DFT (PBE) run on NbSiC₂ in #156 finished: electronic density of states near the Fermi level (within about 0.2 eV) = 0.393 states/eV per atom
WC run on MoGeSi in #123, -0.75% (001) biaxial strain finished: electronic density of states near the Fermi level (within about 0.2 eV) = 0.157 states/eV per atom
DFT (PBE) run on ordered Na₀.₈Li₀.₂F in #139, +1% (001) biaxial strain finished: cell volume per atom = 12 Å³/atom
MACE-MPA-0 (machine-learned potential) run on K3PtO2 in P42/mnm (remark: without LO-TO splitting) finished: top zone-centre optical mode = 536 1/cm